With HSE06 hybrid DFT, we obtain for Au substituting for Pd in MgPd2Ag (P4/mmm) (1 in 16) a ΔE$_{sub}$ of 0.17 eV.
With PBEsol+D3(BJ), we obtain for a (100) film of AgBS2 (about 13 Å thick (on the ordered crystal's own axes), with Te for the outermost S) an electron affinity of 4.08 eV.
With vdW-DF2, we obtain for Pb at the Mn position in Ac$_2$MnNiO$_6$ (C2/m, monoclinic) (1 in 4) a total magnetization of the cell of 17 μB and a highest spin moment of any atom of 2.847 μB.
Calculations on a (010)-oriented film of MgNi$_2$Zr (about 10 Å thick (on the ordered crystal's own axes)) with GGA-PBEsol yield an electronic DOS in a window of about ±0.2 eV centered on the Fermi energy of 0.815 states/eV per atom.
Calculations on CoPt$_5$ (P$\bar{6}$2m, hexagonal) with HSE06 hybrid DFT (remark: doubtful: it includes the strain energy of another functional's geometry) yield a formation energy per atom of -0.12 eV atom⁻¹.
With GGA-PBEsol, we obtain for the (010) surface of Rb2AgTaS4 (Fddd) (16.9 Å film) a surface formation energy of 0.22 J m⁻².
Calculations on Al$_3$Ti$_4$ (Cmmm, orthorhombic) with HSE06 hybrid DFT yield a mean atomic volume of 16.1 Å³ per atom.
Calculations on Mo$_2$NiRh (110) (Pmmm, orthorhombic) (8.8 Å film) with r2SCAN meta-GGA yield an average nearest-neighbour interatomic distance of 2.572 Å, a height difference between the highest and lowest nuclei in the film of 6.588 Å and a shortest interatomic distance d$_{min}$ of 2.543 Å.
Calculations on Mg$_2$MnSe$_3$ (100) (Imm2, orthorhombic) (8.4 Å film) with PBEsol+DMFT (remark: not the ground state) yield a calculated electronic band gap of 2.98 eV.
Calculations on a neutral Al-on-As antisite (next to 3 Al and 1 Ga) in Ga3Al2P2As3 (Cm) (30-atom cell, from the pure elements) with r2SCAN meta-GGA yield a formation enthalpy of 3.92 eV.
Calculations on Ca at the K position in Ag$_2$AlF$_6$K (R$\bar{3}$, rhombohedral) (1 in 4) with HSE06 hybrid DFT yield a calculated widest gap in the density of states around E$_F$ of 3.888 eV and a calculated HOMO-LUMO gap of 0.000 eV.
Calculations on BiS$_2$Sc (010) (C2/c, monoclinic) (5.5 Å film) with r2SCAN meta-GGA yield an ionization energy of 4.66 eV.
With r2SCAN meta-GGA, we obtain for Ru at the Sb position in Sb$_2$Se$_2$Te (R$\bar{3}$m, rhombohedral) (1 in 14) (remark: doubtful: it includes the strain energy of another functional's geometry) a ΔE$_{sub}$ of 0.44 eV.
With DFT-LDA, we obtain for a neutral P antisite on the Te site in PTeU (I4/mmm, tetragonal) (30-atom cell) an electronic DOS in a window of about ±0.4 eV centered on the Fermi energy of 2.029 states/eV per atom, a spin polarization ratio near the Fermi energy of 54.75 %, a total magnetization of the cell of 13.29 μB and a highest spin moment of any atom of 1.240 μB.
Calculations on Mg at the In position (next to 2 As and 2 P) in AsIn$_3$PSb (P$\bar{4}$m2, tetragonal) (1 in 12) with r2SCAN meta-GGA yield a lattice parameter a of 4.342 Å, a lattice parameter c of 18.75 Å, a ⟨d⟩ from the doped site to its 4 NNs of 2.597 Å and a change in average atomic volume of -0.606 %.
With HISS, we obtain for the (010) surface of La6GeSe5 (C2/m) (12.8 Å film) a calculated electronic band gap of 0.00 eV.